According to r2SCAN+U, quadruple perovskite CaCu<sub>3</sub>Fe<sub>4</sub>O<sub>12</sub> (space group Im-3) has a quadrupole coupling size (O) of 6.55 MHz and a highest NQR line (O) of 1.93 MHz.
At the DFT-r2SCAN level, Sr<sub>6</sub>AlRu<sub>2</sub>O<sub>12</sub> (space group C2/m) shows a quadrupole coupling size (Ru) of 29.8 MHz and a highest NQR line (Ru) of 7.97 MHz.
According to r2SCAN+rVV10, FrPH<sub>2</sub> (space group Pmmn) has a quadrupole coupling size (H) of 0.122 MHz and a highest NQR line (H) of 0.097 MHz.
According to DFT-r2SCAN, MgZr2Co2 (space group P4/mbm) has a quadrupole coupling size (Zr) of 22.0 MHz, a highest NQR line (Zr) of 6.46 MHz, a field gradient Vzz (Co) of 3.43 ×10²¹ V/m², a field gradient's asymmetry (Co) of 0.03, a quadrupole coupling size (Co) of 34.9 MHz and a highest NQR line (Co) of 7.47 MHz.
At the DFT-r2SCAN level, Nb<sub>2</sub>Cr<sub>3</sub>Ga (space group R-3m) shows a quadrupole coupling size (Cr) of 12.4 MHz, a highest NQR line (Cr) of 6.22 MHz, a field gradient Vzz (Ga) of -5.09 ×10²¹ V/m², a field gradient's asymmetry (Ga) of 0.00, a quadrupole coupling size (Ga) of 21.0 MHz and a highest NQR line (Ga) of 10.5 MHz.
At the DFT-r2SCAN level, MgRuSi<sub>2</sub> (space group Cmcm) shows a quadrupole coupling size (Ru) of 107 MHz, a highest NQR line (Ru) of 32.1 MHz, a field gradient Vzz (Si) of -4.36 ×10²¹ V/m² and a field gradient's asymmetry (Si) of 0.06.
According to r2SCAN+U, BiU<sub>3</sub>O<sub>4</sub> (space group P4/mmm) has a quadrupole coupling size (O) of 0.569 MHz and a highest NQR line (O) of 0.165 MHz.
According to DFT-r2SCAN, Y<sub>2</sub>ZrRu (space group Imm2) has a quadrupole coupling size (Ru) of 126 MHz and a highest NQR line (Ru) of 36.1 MHz.
According to r2SCAN+U, Na<sub>2</sub>Ni(SeO<sub>4</sub>)<sub>2</sub>·2H<sub>2</sub>O (space group P-1) has a quadrupole coupling size (Ni) of 17.5 MHz, a highest NQR line (Ni) of 8.82 MHz, a field gradient Vzz (Se) of -3.09 ×10²¹ V/m² and a field gradient's asymmetry (Se) of 0.22.
At the r2SCAN+rVV10 level, BaSb<sub>2</sub>Te<sub>4</sub> (space group Cmcm) shows a quadrupole coupling size (Sb) of 72.1 MHz and a highest NQR line (Sb) of 21.5 MHz.
According to DFT-r2SCAN, RbLiBiF<sub>6</sub> (space group P-31c) has a quadrupole coupling size (Li) of 0.042 MHz, a highest NQR line (Li) of 0.021 MHz, a field gradient Vzz (Bi) of 6.55 ×10²¹ V/m², a field gradient's asymmetry (Bi) of 0.00, a quadrupole coupling size (Bi) of 66.8 MHz and a highest NQR line (Bi) of 11.1 MHz.
At the DFT-r2SCAN level, CaMn<sub>2</sub>Ge<sub>2</sub> (space group I4/mmm) shows a quadrupole coupling size (Mn) of 6.87 MHz, a highest NQR line (Mn) of 2.06 MHz, a field gradient Vzz (Ge) of 10.1 ×10²¹ V/m², a field gradient's asymmetry (Ge) of 0.00, a quadrupole coupling size (Ge) of 47.9 MHz and a highest NQR line (Ge) of 7.99 MHz.
At the DFT-r2SCAN level, Hf<sub>2</sub>TiIn (space group P4/mmm) shows a quadrupole coupling size (Ti) of 20.2 MHz, a highest NQR line (Ti) of 4.32 MHz, a field gradient Vzz (In) of -2.52 ×10²¹ V/m², a field gradient's asymmetry (In) of 0.48, a quadrupole coupling size (In) of 47.1 MHz and a highest NQR line (In) of 7.70 MHz.
At the DFT-r2SCAN level, Ba<sub>2</sub>Au<sub>4</sub>Ga<sub>3</sub>Bi (space group P-4m2) shows a quadrupole coupling size (Bi) of 346 MHz and a highest NQR line (Bi) of 57.7 MHz.
According to r2SCAN+rVV10, Ag3IBr2 (space group Imm2) has a quadrupole coupling size (Br) of 28.6 MHz and a highest NQR line (Br) of 14.8 MHz.
According to DFT-r2SCAN, NiRh<sub>6</sub>Pd (space group C2/m) has a quadrupole coupling size (Pd) of 7.55 MHz and a highest NQR line (Pd) of 2.10 MHz.
At the DFT-r2SCAN level, NaLaMgWO<sub>6</sub> (space group C2/m) shows a quadrupole coupling size (La) of 67.9 MHz, a highest NQR line (La) of 14.3 MHz, a field gradient Vzz (Mg) of -0.05 ×10²¹ V/m², a field gradient's asymmetry (Mg) of 0.79, a quadrupole coupling size (Mg) of 0.238 MHz and a highest NQR line (Mg) of 0.065 MHz.
According to DFT-r2SCAN, HfTiNi (space group Cmcm) has a quadrupole coupling size (Ti) of 8.83 MHz, a highest NQR line (Ti) of 1.87 MHz, a field gradient Vzz (Ni) of -1.25 ×10²¹ V/m², a field gradient's asymmetry (Ni) of 0.22, a quadrupole coupling size (Ni) of 4.88 MHz and a highest NQR line (Ni) of 2.46 MHz.
At the r2SCAN+rVV10 level, NaInSnCl<sub>4</sub> (space group P2<sub>1</sub>/m) shows a quadrupole coupling size (In) of 217 MHz, a highest NQR line (In) of 36.0 MHz, a field gradient Vzz (Sn) of -20.8 ×10²¹ V/m² and a field gradient's asymmetry (Sn) of 0.42.
According to r2SCAN+rVV10, C<sub>9</sub>H<sub>11</sub>NO<sub>4</sub>S (space group P2<sub>1</sub>) has a quadrupole coupling size (S) of 6.10 MHz and a highest NQR line (S) of 3.05 MHz.
According to DFT-r2SCAN, Ga1 Ge2 La1 Pd1 (space group I-4m2) has a quadrupole coupling size (Pd) of 53.4 MHz, a highest NQR line (Pd) of 16.0 MHz, a field gradient Vzz (Ga) of -6.25 ×10²¹ V/m², a field gradient's asymmetry (Ga) of 0.00, a quadrupole coupling size (Ga) of 25.9 MHz and a highest NQR line (Ga) of 12.9 MHz.
According to DFT-r2SCAN, LaRuPtGe<sub>2</sub> (space group P4/nmm) has a quadrupole coupling size (Ru) of 101 MHz and a highest NQR line (Ru) of 30.4 MHz.
According to r2SCAN+rVV10, BaSr<sub>2</sub>As (space group R3m) has a quadrupole coupling size (As) of 55.0 MHz and a highest NQR line (As) of 27.5 MHz.
At the r2SCAN+U level, Ba3Mn2HfO9 (space group P63/mmc) shows a quadrupole coupling size (Hf) of 351 MHz and a highest NQR line (Hf) of 75.2 MHz.